Crystal  System  Theory  Remark  Initial-state Ga 1s binding-energy shift (relative to its element's mean in the defect-free film) [eV]  Initial-state Ga 1s binding-energy shift (relative to the same atom without the defect) [eV]
amorphous-phase InGaZnO<sub>4</sub>  Ga atom (bonded to 5 O; 3.88 Å from the defect) at interstitial H (charge -1; as H on metal; nearest metals Ga at 1.6 Å, Zn at 1.8 Å, Ga at 2.9 Å, In at 3.0 Å and Ga at 3.2 Å)  r2SCAN  not checked against measurements; a learned potential made the glass; usually not the lowest form at this charge; without the cell's charged background, about 0.2 eV higher per unit of positive charge; with the core hole its sign may differ  0.06  -0.26